r2SCAN meta-GGA run on amorphous InGaZnO4 (cooled at 3 K/ps), Ga atom (bonded to 5 O; 3.75 Å from the defect) at interstitial H (charge -1; as a hydroxyl; nearest metals Ga at 2.2 Å, In at 2.5 Å, Zn at 2.6 Å, Ga at 2.7 Å and Ga at 2.8 Å) (remark: such values missed their lab check; a learned potential made the glass; it may ionize in a larger cell; metals trap two of the electrons, and in HSE06 such forms are almost never as stable as charge +1; includes a lasting rearrangement of the glass) finished: ⁷¹Ga NMR quadrupolar coupling parameter C_Q = -15.5 MHz, asymmetry parameter of the nuclear quadrupole interaction = 0.61
HSE06 on r2SCAN geometries run on Ga2O3 in the amorphous phase, Ga atom (bonded to 5 O; 3.48 Å from the defect) at an O vacancy holding two H (charge +2; as one H on metal and a hydroxyl; the missing O was bonded to 3 Ga; nearest metals Ga at 1.8 Å, Ga at 1.9 Å, Ga at 2.4 Å, Ga at 3.1 Å and Ga at 3.5 Å) (remark: such values missed their lab check; a learned potential made the glass) finished: ⁷¹Ga NMR quadrupolar coupling parameter C_Q = -17.2 MHz
HSE06 on r2SCAN geometries run on a-InGaZnO (In:Ga:Zn = 1:3:2), Ga atom (bonded to 4 O; 3.27 Å from the defect) at an O vacancy (charge +2; the missing O was bonded to 1 In, 1 Ga and 2 Zn; nearest metals In at 2.4 Å, Zn at 2.5 Å, Zn at 2.8 Å, Ga at 3.0 Å and Ga at 3.3 Å) (remark: such values missed their lab check; a learned potential made the glass) finished: ⁷¹Ga NMR quadrupolar coupling parameter C_Q = 14.2 MHz
HSE06 on r2SCAN geometries run on indium gallium oxide (amorphous, 1 In per 5 Ga), Ga atom (bonded to 4 O; 3.23 Å from the defect) at an O vacancy holding one H (charge +1; as H on metal; the missing O was bonded to 3 Ga; nearest metals Ga at 1.8 Å, Ga at 2.2 Å, Ga at 2.3 Å, Ga at 2.8 Å and Ga at 3.4 Å) (remark: such values missed their lab check; a learned potential made the glass) finished: ⁷¹Ga NMR quadrupolar coupling parameter C_Q = 19.2 MHz
r2SCAN meta-GGA run on amorphous In-Ga-Zn oxide (In:Ga:Zn = 2:2:1), Ga atom (bonded to 4 O; 2.78 Å from the defect) at interstitial H (charge -1; as H on metal; nearest metals In at 1.8 Å, In at 2.0 Å, Ga at 2.8 Å, In at 3.1 Å and Zn at 3.2 Å) (remark: such values missed their lab check; a learned potential made the glass; usually not the lowest form at this charge; the sign means little, as η is near 1) finished: ⁷¹Ga NMR quadrupolar coupling parameter C_Q = 8.6 MHz, asymmetry parameter of the nuclear quadrupole interaction = 0.98
LAK on r2SCAN geometries run on amorphous In-Ga-Zn oxide (In:Ga:Zn = 3:1:2), Ga atom (bonded to 4 O; 3.00 Å from the defect) at interstitial H (charge +1; as a hydroxyl; nearest metals In at 2.6 Å, In at 2.7 Å, In at 2.7 Å, Zn at 2.9 Å and Ga at 3.0 Å) (remark: such values missed their lab check; a learned potential made the glass; the structure isn't a minimum in HSE06) finished: ⁷¹Ga NMR quadrupolar coupling parameter C_Q = -12.2 MHz
LAK on r2SCAN geometries run on a-InGaZnO (In:Ga:Zn = 1:2:1), Ga atom (bonded to 4 O; to 5 O without the defect; 2.16 Å from the defect) at an O vacancy (charge +2; the missing O was bonded to 1 In and 2 Ga; nearest metals In at 1.8 Å, Ga at 1.9 Å, Ga at 2.2 Å, Ga at 3.5 Å and Zn at 3.7 Å) (remark: such values missed their lab check; a learned potential made the glass; includes a lasting rearrangement of the glass) finished: ⁷¹Ga NMR quadrupolar coupling parameter C_Q = -11.0 MHz
LAK on r2SCAN geometries run on a-InGaZnO (In:Ga:Zn = 2:1:1), Ga atom (bonded to 5 O; 3.48 Å from the defect) at interstitial H (charge +1; as a hydroxyl; nearest metals In at 2.6 Å, Ga at 2.6 Å, In at 2.7 Å, Ga at 2.8 Å and In at 2.8 Å) (remark: such values missed their lab check; a learned potential made the glass) finished: ⁷¹Ga NMR quadrupolar coupling parameter C_Q = -8.0 MHz
HSE06 on r2SCAN geometries run on gallium zinc oxide (amorphous, 5 Ga per 1 Zn), Ga atom (with a share of the trapped electrons; neighbours O at 1.90, 1.92 and 1.93 Å; nearest metal Ga at 2.45 Å; 1.87 Å from the defect) at an O vacancy (charge 0; the missing O was bonded to 3 Ga; nearest metals Ga at 1.5 Å, Ga at 1.9 Å, Ga at 2.5 Å, Ga at 3.1 Å and Ga at 3.5 Å) (remark: such values missed their lab check; a learned potential made the glass) finished: ⁷¹Ga NMR quadrupolar coupling parameter C_Q = -28.9 MHz, asymmetry parameter of the nuclear quadrupole interaction = 0.79
r2SCAN meta-GGA run on a-InGaZnO (In:Ga:Zn = 2:3:1), Ga atom (bonded to 5 O; 3.97 Å from the defect) at an O vacancy holding two H (charge 0; as two H on metals; the missing O was bonded to 1 In and 2 Ga; nearest metals Ga at 1.8 Å, In at 2.1 Å, Ga at 2.5 Å, Zn at 3.3 Å and Ga at 3.4 Å) (remark: such values missed their lab check; a learned potential made the glass) finished: ⁷¹Ga NMR quadrupolar coupling parameter C_Q = 15.6 MHz, asymmetry parameter of the nuclear quadrupole interaction = 0.33
r2SCAN meta-GGA run on amorphous Ga-Zn oxide (Ga:Zn = 1:5), Ga atom (bonded to 4 O; 3.86 Å from the defect) at an O vacancy holding two H (charge +2; as one H on metal and a hydroxyl; the missing O was bonded to 4 Zn; nearest metals Zn at 2.1 Å, Zn at 2.2 Å, Zn at 2.3 Å, Zn at 2.8 Å and Zn at 3.7 Å) (remark: such values missed their lab check; a learned potential made the glass) finished: ⁷¹Ga NMR quadrupolar coupling parameter C_Q = -16.5 MHz, asymmetry parameter of the nuclear quadrupole interaction = 0.86
HSE06 on r2SCAN geometries run on amorphous In-Ga-Zn oxide (In:Ga:Zn = 1:4:1), Ga atom (bonded to 4 O; 3.60 Å from the defect) at an O vacancy (charge 0; the missing O was bonded to 3 Ga; nearest metals Ga at 1.4 Å, Ga at 1.6 Å, Ga at 2.1 Å, Ga at 2.8 Å and Ga at 3.4 Å) (remark: such values missed their lab check; a learned potential made the glass) finished: ⁷¹Ga NMR quadrupolar coupling parameter C_Q = -17.8 MHz
r2SCAN meta-GGA run on gallium zinc oxide (amorphous, 2 Ga per 1 Zn), Ga atom (bonded to 4 O at 1.80 to 1.94 Å), undefected host, quenched structure no. 2 (remark: such values missed their lab check; a learned potential made the glass) finished: ⁷¹Ga NMR quadrupolar coupling parameter C_Q = -27.7 MHz, asymmetry parameter of the nuclear quadrupole interaction = 0.79
r2SCAN meta-GGA run on indium gallium oxide (amorphous, 1 In per 2 Ga), Ga atom (bonded to 5 O; 3.31 Å from the defect) at an O vacancy holding one H (charge +1; as H on metal; the missing O was bonded to 1 In and 3 Ga; nearest metals Ga at 2.1 Å, Ga at 2.1 Å, In at 2.2 Å, Ga at 2.4 Å and Ga at 3.2 Å) (remark: such values missed their lab check; a learned potential made the glass; the sign means little, as η is near 1) finished: ⁷¹Ga NMR quadrupolar coupling parameter C_Q = 15.2 MHz, asymmetry parameter of the nuclear quadrupole interaction = 0.95